Q: What does r2SCAN+rVV10 give for a (Sc_Al)₂ complex at the 180° domain wall lying in the (21-30) plane of wurtzite AlN (stepped IDB* (a kink each 2½ cells), propagating through movement of those kinks, net defect charge 0, defect coordinates (0.333, 0.667, 0) and (-0.667, 0.667, 0) referred to the cell of the nonpolar parent phase, one defect in each 82 Å² of wall)?
A: The shortest scandium bond at the most stable domain-wall position is 2.01 angstrom, the Sc Bader charge at the energetically favored wall site is 1.87 e, the smallest Sc bond length, lower-energy domain is 2.02 angstrom and the Bader charge of Sc in its preferred domain is 1.87 e.